BaSbAs (P3m1), (11-20) surface, 7.2 Å film by r²SCAN => N(E) within ~0.2 eV of E_F 0.427 states/eV per atom
U3Si (I4/mcm), (101) surface, 7.3 Å film by r²SCAN => N(E) within ~0.2 eV of E_F 2.469 states/eV per atom
Ti2Mo6Al (C2/m), (110) surface, 8.3 Å film by GGA-PBEsol => N(E) within ~0.2 eV of E_F 1.015 states/eV per atom
Ti-Nb-Mo compound TiNbMo4 (Cmmm), (100) surface plane, slab thickness = 8.9 Å by GGA-PBEsol => N(E) within ~0.2 eV of E_F 0.875 states/eV per atom